Simulation summary

Q: What does r2SCAN+rVV10 give for AgCuAl₂Te₄ (I4̄, No. 82)?
A: The K0 is 54 GPa.

Task: estimate the DFT-r2SCAN result for CoNiPt₄ (P3m1, No. 156).
Answer: K0 241 GPa

Task: estimate the r2SCAN+U+rVV10 result for CuS₄O₁₃ (P1̄, No. 2).
Answer: K0 18 GPa

Q: What does r2SCAN+rVV10 give for Ca₄Bi₉CdSbO₃₀ (P312, No. 149)?
A: The K0 is 100 GPa.

Task: estimate the DFT-r2SCAN result for Ni₃IrSe₈ (R3̄, No. 148).
Answer: K0 91 GPa

Q: What does r2SCAN+rVV10 give for KSn₃₀MoSe₃₂ (P1, No. 1)?
A: The K0 is 29 GPa.

Task: estimate the DFT-r2SCAN result for W2Re (C2/m).
Answer: K0 337 GPa

Q: What does DFT-r2SCAN give for LiGa₂PN₄ (I4̄, No. 82)?
A: The K0 is 181 GPa.

Task: estimate the DFT-r2SCAN result for La₂HfN₃ (P4/nmm, No. 129).
Answer: K0 131 GPa

Task: estimate the r2SCAN+U result for BaCoO₂ (P3₁21, No. 152).
Answer: K0 91 GPa

Task: estimate the DFT-r2SCAN result for Ba₃In₄O₉ (R32, No. 155).
Answer: K0 121 GPa

Q: What does DFT-r2SCAN give for antiperovskite Ca₃PbO (Pm3̄m, No. 221)?
A: The K0 is 58 GPa.

Q: What does DFT-r2SCAN give for NdAgTi₂O₆ (Pmc2₁, No. 26)?
A: The K0 is 166 GPa.

Task: estimate the DFT-r2SCAN result for LuY₂CuO₆ (Cmme, No. 67).
Answer: K0 154 GPa

Task: estimate the r2SCAN+rVV10 result for SrMgTe₂ (Pnma, No. 62).
Answer: K0 36 GPa

Task: estimate the r2SCAN+rVV10 result for Sc₃Sb₂Se (Immm, No. 71).
Answer: K0 77 GPa